First-principles data

When an F atom (in C4F6, which has no bond to the surface; bonded to C; F-C 1.35 Å; one of 4 alike) of reacted octafluorocyclobutane (split into C4F6 (with no bond to the surface) and 2 × F (on Si)) on clean Si(100)-p(2×2) with buckled dimers (coverage 0.85 × 10¹⁴ cm⁻²) is calculated with PBEsol ΔSCF on r2SCAN+rVV10 geometries (remark: its lab check passed, but had no case like this; other products may be lower), the F 1s core-electron binding energy (CEBE) from the adsorbate-free substrate's vacuum level on a scale anchored to one measured line is 693.03 eV.